Calculated properties

[hybrid DFT (HSE06)] Ag₅Cl₇ (space group #2), spin polarization neglected: energy of formation = -0.48 eV per atom
[DFT (r2SCAN)] Cs₃CoS₃ (space group #63): energy of formation = -1.04 eV per atom
[DFT (r2SCAN)] MnFeB2 (space group P21/m): energy of formation = -0.36 eV per atom
[r2SCAN+rVV10] CsHgOBr (space group #63): energy of formation = -1.21 eV per atom
[DFT (r2SCAN)] Co₃V₂O₉ (space group #2): energy of formation = -1.82 eV per atom
[r2SCAN+U+rVV10] K₃Fe₄Cl₁₂ (space group #1): energy of formation = -1.49 eV per atom
[r2SCAN+rVV10] Mn₄FeCoAl₂ (space group #115): energy of formation = -0.25 eV per atom
[DFT (r2SCAN)] half-Heusler HfRhSb (space group #216): energy of formation = -1.06 eV per atom
[DFT (r2SCAN)] BaLa₂PtO₅ (space group #127): energy of formation = -2.90 eV per atom
[DFT (r2SCAN)] La₂MgNi₃ (space group #194): energy of formation = -0.14 eV per atom
[DFT (r2SCAN)] Mn₂Ni₄GaGe (space group #166): energy of formation = -0.34 eV per atom
[r2SCAN+U+rVV10] Rb₂WCl₆ (space group #139): energy of formation = -1.69 eV per atom [experiment: Rb2WCl6 (Fm-3m): formation enthalpy = -1430 kJ/mol (298 K, combustion calorimetry)]
[DFT (r2SCAN)] CsNb₃S₆ (space group #189): energy of formation = -1.42 eV per atom
[DFT (r2SCAN)] Cu₂PdF₆ (space group #4): energy of formation = -1.67 eV per atom
[r2SCAN+rVV10] BaY2PdO5 (space group P4/mbm): energy of formation = -3.03 eV per atom
[hybrid DFT (HSE06)] Ra₄Bi₂O (space group #139): energy of formation = -1.41 eV per atom
[DFT (r2SCAN)] TaIr7 (space group Fmmm): energy of formation = -0.27 eV per atom
[DFT-PBE] Bi₂O₂S (space group #58): energy of formation = -0.94 eV per atom
[DFT (r2SCAN)] CsScTeS (space group #62): energy of formation = -1.70 eV per atom
[r2SCAN+rVV10] Lu2HfSe4S (space group C2/m): energy of formation = -1.90 eV per atom
[DFT (r2SCAN)] NbN₂ (space group #140): energy of formation = -0.54 eV per atom
[DFT (r2SCAN)] LaPtSb (space group #160): energy of formation = -1.30 eV per atom
[DFT (r2SCAN)] KNa3Co2O6 (space group P1): energy of formation = -1.44 eV per atom
[DFT-PBE] Cs₅GdO₄ (space group #8): energy of formation = -1.62 eV per atom
[r2SCAN+U] KCrO₂(AsO₄) (space group #2), spin polarization neglected: energy of formation = -1.61 eV per atom
[DFT (r2SCAN)] Ca₄Ir (space group #227): energy of formation = 0.00 eV per atom
[DFT (r2SCAN)] Lu2Ni14As3 (space group R3m): energy of formation = -0.33 eV per atom
[DFT (r2SCAN)] Be(BF₄)F (space group #190): energy of formation = -3.19 eV per atom
[hybrid DFT (HSE06)] Cs₃Au₃Sb₂ (space group #166): energy of formation = -0.53 eV per atom
[DFT (r2SCAN)] NaAg₂RhF₆ (space group #225): energy of formation = -1.77 eV per atom
[r2SCAN+rVV10] Cs₂BaSrBi₂ (space group #31): energy of formation = -0.91 eV per atom
[DFT (r2SCAN)] TaCo₈ (space group #139): energy of formation = 0.04 eV per atom